Computed values

Crystal	Symmetry	Case	lab value	Functional	Remark	Formation energy from the elements [eV atom⁻¹]
Mg2Pb2SSeTe2	P4mm	-	-	rev-vdW-DF2	-	-0.68
Ru2CoAl3	Pmmm	-	-	PET-OMat-S (machine-learned potential)	-	-0.62
NiPdSi2	P21/m	-	-	LAK	doubtful: it includes the strain energy of another functional's geometry	-0.29
Ga2NP	P3m1	-	-	GGA-PBE	-	-0.18
SnZn3O4	P3m1	-	-	MACE-MPA-0 (machine-learned potential)	-	-1.41
MnV2RuO6	R3	-	-	r²SCAN	-	-2.13
Cs4CaNi3F12	R-3m	-	-	PBE+U	-	-2.92
In3P2As	Cm	Cm site ordering, fraction of unlike pairs = 39%	-	LDA	doubtful: it includes the strain energy of another functional's geometry	-0.20
HgCu4S3Se2	Cm	-	-	MACE-MPA-0 (machine-learned potential)	-	-0.14
MgSnS3	P1	-	-	GGA-PBEsol	doubtful: it relaxed to a cell whose proportions differ from the given one's by over 8%	-0.72
ordered Sn0.25Si0.75	R3m	-	-	PET-MAD-S 1.6 (machine-learned potential)	-	0.14
ordered Sn0.5Ge0.5Pb4	R3m	-	-	r²SCAN	doubtful: it includes the strain energy of another functional's geometry	0.20
WGeSiO6	P2	-	-	LDA	doubtful: it includes the strain energy of another functional's geometry	-2.22
In4BPAs4	I4mm	-	-	PET-OMAD-S (machine-learned potential)	-	0.20
Nb2Se5	I4/mmm	-	-	AM05	-	-0.25
MgCuO2	P-6m2	-	-	GGA-PBE	-	-1.59
V2TeO6	P42/mnm	-	-	PBE+U	-	-2.16
Ta2Se5	Pmm2	-	-	SevenNet-0 (machine-learned potential)	-	-0.44
SrCa6Si	P4/mmm	-	-	GGA-PBEsol	-	-0.03
Cd3SeTe2	P3m1	P3m1 site ordering, fraction of unlike pairs = 33%	-	GGA-PBEsol	-	-0.42
PbSnO2Te	I4mm	-	-	PBE+D3(BJ)	-	-0.87
elpasolite Cs2LiLaCl6	Fm-3m	-	-	GGA-PBEsol	-	-2.21
YGa2AlO6	Cm	-	-	GGA-PBEsol	-	-2.56
BiSb	P63/mmc	-	-	PET-OMAD-S (machine-learned potential)	-	0.07
Ga6N2As3Sb	P3m1	-	-	PET-MAD-S 1.6 (machine-learned potential)	-	-0.11
ordered In0.75Al0.25N	P3m1	-	-	GGA-PBEsol	-	-0.28
SrGeTeO6	P312	-	-	LDA	doubtful: it includes the strain energy of another functional's geometry	-2.18
TiNbNi2Si4	P2/m	-	-	r²SCAN	doubtful: it includes the strain energy of another functional's geometry	-0.43
Au5Sn	R32	-	formation enthalpy = -34.8 kJ/mol (ζ′, hcp)	PW91	-	-0.05
BaCaCu4O4	I-4m2	-	-	GGA-PBEsol	-	-1.38
YScO3	Imma	-	-	WC	doubtful: it includes the strain energy of another functional's geometry	-3.78
BaSrHf2O6	P4/mmm	-	-	GGA-PBE	-	-3.53